Simulation summary

B2CN (Pmma) / r2SCAN / ρ$_{calc}$ 3.15 g/cm^3 / E$_{compound}$ − E$_{competing}$ phases 236 meV per atom / energy of cohesion 6.69 eV/atom / electronic density of states at the Fermi level N(E$_F$) 0.07 per eV per atom
tetragonal Sc$_4$O$_5$ (I4/m) / PBEsol / shear modulus of elasticity 104 GPa / Young's modulus (Y) 259 GPa
Si3PON5 (P21) / r2SCAN / net spin moment 0.00 μ_B/atom
Hg2Sn (P-3m1), (10-13) surface / r²SCAN+rVV10 (remark: perhaps lowered by a distortion) / E$_{surf}$ 0.48 J m⁻²